{"compound": "unsupported 8-cation-layer (011) slab cleaved from ferroelectric o-ZrO₂ (Pca21)", "system": "c as the polar axis, biaxial strain of +1.5%, OH⁻/H⁺ adsorbed on the positive/negative polar surfaces, 1 each per 39 Å²", "method": "LDA on r²SCAN+rVV10 geometries", "remark": "not checked against measurements", "surface energy per unit area (mean of both faces, relative to the equally strained crystal and free H2O at 0 K) [J m-2]": 1.22, "energy relative to the bulk monoclinic (P21/c) phase without strain and free H2O at 0 K [meV per cation]": 449.5, "bulk energy difference ΔE (equally strained parent crystal minus unstrained monoclinic P21/c) [meV per cation]": 78.7}
{"compound": "reaction Ru(C2H5)Cp(CO)2* → RuCp(CO)2* + C2H5* on Ru(0001) precovered with 10.1 H per nm²", "system": "simulation cell of 1.59 nm² in the surface plane", "method": "harmonic transition-state theory on RPBE//rev-vdW-DF2", "remark": "the search may have missed a lower arrangement of the layer; may be too fast, as any rise to the separated fragments isn't counted", "log10 k_f(200 °C) in s⁻¹": 6.7, "log10 k_f(300 °C) in s⁻¹": 7.8, "log10 k_f(400 °C) in s⁻¹": 8.6, "base-10 logarithm of the reaction probability per incident gas molecule at 300 °C, if not blocked by the layer": -11.7}
{"compound": "HfN", "space_group": "Fm3̄m, No. 225", "system": "silver at the nitrogen position", "method": "r2SCAN", "remark": "not checked against measurements", "solution energy of Ag relative to bulk Ag and N₂ [eV]": 9.01}
{"compound": "ring opening of adsorbed cyclo[CCCHCHCH] to adsorbed CCHCHCHC on the mixed Al/Co-terminated CoAl(110) surface", "method": "harmonic transition-state theory on r²SCAN+rVV10//rev-vdW-DF2", "remark": "the same calculation in rev-vdW-DF2 missed its lab check on barriers; the energy of spin polarization is rev-vdW-DF2's; the slab's lower magnetic state isn't used", "log10 k_b(300 °C) in s⁻¹, backward reaction": -2.5}
{"compound": "gaseous ZnCl(NC4H8)", "system": "name: chloro(pyrrolidino)zinc", "method": "ωB97M-V without VV10//ωB97X-D3(BJ)", "remark": "not checked against measurements", "isotropic static electronic polarizability [Å3]": 14.0}
{"compound": "underdense amorphous InGaZnO₄ of density 4.75 g/cm³", "system": "Zn atom (bonded to 4 O at 1.91 to 2.02 Å), melt-quench model no. 2, without defects", "method": "r2SCAN", "remark": "such values missed their lab check; a learned potential made the glass", "nuclear quadrupole coupling constant C_Q of ⁶⁷Zn [MHz]": -21.0, "electric field gradient asymmetry parameter": 0.70}
{"compound": "B4 GaN with 4.17% cation deficiency and 4.17% nitrogen deficiency in the form of charge-compensating vacancies", "system": "fully relaxed Ga₄₆N₄₆ supercell", "method": "r²SCAN+rVV10", "a lattice parameter [Å]": 3.188, "c-axis lattice constant [Å]": 5.198}
{"compound": "a free-standing (100) film of 6 cation layers cut from β (C2/m) Ga2O3", "system": "indexed on a 12.2 × 3.0 × 5.8 Å cell, 2×1 cell, with 1 × (3 O replaced by 2 N) on each face per 35 Å² cell", "method": "r²SCAN+rVV10", "remark": "not checked against measurements; the k-mesh can miss a band edge", "E_vac − E_VBM averaged over both surfaces [eV]": 6.57, "depth of the conduction band minimum below the vacuum level, averaged over both faces [eV]": 4.92, "theoretical VBM–CBM gap (counting any surface states) [eV]": 1.64}
{"compound": "hexagonal wurtzite ZnO(0001) surface hydroxylated with 5.6 bridge-bonded OH per nm²", "system": "reaction O-H* + O-GaEt2* → (O)2GaEt* + C2H6 (later ligand exchange; following O-H* + GaEt3 → O-GaEt2* + C2H6; the grafted Ga is bonded to one O and one OH of the surface), 1.08 nm² slab cell", "method": "r²SCAN+rVV10", "remark": "not checked against measurements; the polar slab has an unscreened field", "reaction energy to separated products at the most favourable site found [eV]": 0.57}
{"compound": "an adlayer of atomic O on Si/Ti-terminated C54-TiSi2(131) (axes a < b < c)", "system": "1.11 nm² cell", "method": "rev-vdW-DF2", "remark": "not checked against measurements; the surface itself rearranges; at best metastable in rev-vdW-DF2; may be far too high, as forms that rebuild the surface were set aside", "adlayer formation energy per adsorbate at 16.3/nm², with gas-phase O₂ as the reference state [eV]": -3.86}
{"compound": "the second intermediate in the aqueous cleavage of the Si-O bond of Si(OH)3-OAs(OH)2 (a cluster model of arsenic-doped oxide) by HF2⁻", "system": "3 further explicit waters, etchant at 1 mol/L, associative path; at this point: adduct", "method": "ωB97M-V/SMD//B3LYP-D4", "WBI of the Si–O bond to the leaving group": 0.37, "q_IAO(central Si) [e]": 1.90, "charge of the departing O atom in the intrinsic atomic orbital basis [e]": -0.79, "Si-F Wiberg bond order (new bond)": 0.51}
{"compound": "amorphous multicomponent oxide with In, Ga and Zn cations in a mole ratio of 3:1:2", "system": "O atom (bonded to 2 In and 1 Zn at 1.86 to 2.12 Å), melt-quench model no. 3, without defects", "method": "LAK on r²SCAN geometries", "remark": "such values missed their lab check; a learned potential made the glass", "¹⁷O quadrupole coupling C_Q (eQV_zz/h) [MHz]": 3.75}
{"compound": "a bilayer of WSSe (Se-W-S from the bottom) on WSSe (S-W-Se from the bottom) midway between AbA BaB and AbA CbC stacking", "system": "sites lettered from the bottom, anions in capitals", "method": "r²SCAN+rVV10", "remark": "not checked against measurements", "energy relative to AbA BaB stacking [meV per unit cell]": 24.05, "interlayer spacing d (between the facing atomic planes) [Å]": 3.449}
{"compound": "gaseous TaH2F⁻", "system": "quartet, anion of: fluorodihydridotantalum", "method": "PBE0-D3(BJ)//ωB97X-D3(BJ)", "remark": "the doublet is spin-contaminated, so the true gap may differ much; a ground state's spin is unsure", "electronic energy difference E(doublet) − E(quartet) [eV]": 0.17}
{"compound": "amorphous multicomponent oxide with In, Ga and Zn cations in a mole ratio of 2:1:2", "system": "H atom (neighbours In at 1.83 Å (which has 4 O), In at 2.10 Å (4 O); nearest O at 2.75 and 2.87 Å) at an O vacancy holding one H (charge +1; as H on metal; the missing O was bonded to 3 In; nearest metals In at 2.1 Å, In at 2.1 Å, In at 2.6 Å, In at 3.3 Å and Zn at 3.5 Å)", "method": "HSE06 on r²SCAN geometries", "remark": "such values missed their lab check, which had only other elements; a learned potential made the glass", "electric quadrupole coupling constant C_Q of the ²H nucleus [MHz]": 0.057, "electric field gradient asymmetry parameter": 0.17}
{"compound": "near-interfacial V_O defect containing 2 added F atoms, a-Al₂O₃ on a-InGaZnO₄", "system": "1.5 Å into the a-InGaZnO₄ from interface 1", "method": "r2SCAN", "remark": "one site in one model; a nearby site is lower; a lower state of another sort isn't counted; a lower structure may be missing; not checked against measurements", "binding energy against dissociation into 2 free F atoms (positive = bound), at E_F = E_V of amorphous InGaZnO₄ [eV]": 6.62, "E_b relative to 2 free F atoms (positive if bound), E_F at midgap of a-InGaZnO₄ [eV]": 8.13, "binding energy against dissociation into 2 free F atoms (positive = bound), at E_F = E_C of amorphous InGaZnO₄ [eV]": 9.64}